With r2SCAN+rVV10, we obtain for the reaction Hf-O + H2S → Hf-SH + H-O of one molecule with one Hf-O bond in a-HfSiO₄ (at a typical 2.07 Å Hf–O bond (attacked Hf with CN = 6 to O, leaving O bound to 1 Si + 2 Hf, angles 100° and 141° to the bond), at the saddle point) (remark: a learned potential made the glass; the attacked bond doesn't fully break) an imaginary wavenumber with the rest of the glass held still of 917 cm-1, a distance from the attacked Hf to the leaving O of 2.17 Å, a distance from the attacked Hf to the molecule's S of 2.67 Å, a distance from the molecule's S to the transferred H of 1.66 Å and a distance from the leaving O to the transferred H of 1.23 Å.